At the r2SCAN+rVV10 level, B27-TiB shows a Wulff shape elongation of 1.07, a flatness of the Wulff construction of 1.01, a fractional area of the dominant set of symmetry-equivalent faces on the Wulff polyhedron of 23 %, a ⟨γ⟩_Wulff of 3.334 J m-2, a formation energy of a 5-nanometer particle of -0.631 eV/atom and a sphericity of the Wulff shape of 0.95.